{"formula": "HfZrO4", "sg": "Pc", "case": "F on O's site next to interstitial H, on the O site with 1 Hf + 2 Zr neighbours at a mean 2.11 Å, net spin 1 μB at charge +1 and 0 μB at charge 0, in a metastable form at charge 0", "xc": "DD-r2SCAN", "remark": "one charge is never the lowest (negative U); from an extrapolated curve; such values missed their lab check", "relaxation energy (charge 0, from the geometry of charge +1) [eV]": 1.18, "Huang Rhys factor (charge 0, from the geometry of charge +1)": 38}
{"formula": "gaseous InH3(NHMe2)", "case": "name: (dimethylamine)trihydridoindium", "xc": "G0W0@ωB97X-D3(BJ)//ωB97X-D3(BJ)", "binding energy of occupied level 1 (counted from the highest, with levels of like energy grouped) [eV]": 9.7}
{"formula": "bare RuAl(110)", "case": "ordered monolayer of the phosphonic acid C6H2F5O3P (R-PO(OH)2 → RPO3H* + ½ H2, R = pentafluorophenyl), 3.99 molecules per nm², 2 per cell", "xc": "r2SCAN+rVV10 on rev-vdW-DF2 geometries", "remark": "not checked against measurements; r2SCAN+rVV10's magnetism here may be an artefact", "reaction energy per molecule (from the uncoated surface and the gas, negative if favourable) [eV]": -2.50, "work function of the uncoated surface [eV]": 4.81}
{"formula": "amorphous InGaZnO4 surface carrying 6.9 × 10¹⁴ OH/cm²", "case": "band of the C-H stretch of CH bonded to two C and O (one mode per cell) at the reacting site before the step O-AlMe(OiPr)* + H2O → O-Al(OH)(OiPr)* + CH4 (earlier: AlMe2(OiPr) monomer binds at O-H and loses Me as CH4), A_cell = 1.2 nm²", "xc": "rev-vdW-DF2", "remark": "not checked against measurements; one small patch, and a learned potential made the glass", "infrared intensity (per cell, field normal to the surface) [km/mol]": 6.4}